An In atom (bonded to 5 O at 2.05 to 2.24 Å) in a-In-Ga-O (cation ratio In:Ga = 2:1) (defect-free, quenched sample 5) was studied in HSE06 on r2SCAN geometries (remark: such values missed their lab check, which had only other elements; a learned potential made the glass), where its C_Q (e²qQ/h) of ¹¹⁵In equals 320 MHz.